Computed values

| crystal | theory | remark | electron-phonon coupling parameter | electron mean free path λ (300 K) [nm] |
|---|---|---|---|---|
| Heusler GaRu₂Nb | DFT-PBEsol | doubtful | 0.076 | 30.16 |